Calculated properties

titanium molybdenum boride (TiMoB4) (space group No. 191) by DFT (r2SCAN) -> atomic volume 9 Å^3/atom